Calculations on an Ag atom occupying a Fe lattice site in ε-FeSi in P213, cubic (substitution level 1/32) with DFT (r2SCAN) yield a ΔE_sub of 1.8 eV.
With r2SCAN-L, we obtain for a Ru atom occupying a Fe lattice site in tetragonal TiFePt2 in P4/mmm, tetragonal (substitution level 1/8) (remark: doubtful: it includes the strain energy of another functional's geometry) a ΔE_sub of -0.1 eV.
Calculations on a Ta atom occupying a Pb lattice site in rock-salt PbSe in Fm-3m, cubic (substitution level 1/16) with DFT (PBEsol) (remark: doubtful) yield a ΔE_sub of 1.9 eV.
With r2SCAN+D3(BJ)-ATM, we obtain for Cl substituting for I in NaH4O2I in P-1 (1 in 6) a ΔE_sub of -0.7 eV.